Simulation summary

HfPtCuIn (F-43m), (110)-oriented surface, thickness t = 4.6 Å / LDA (remark: doubtful: it includes the strain energy of another functional's geometry) / surface formation energy 1.89 J m-2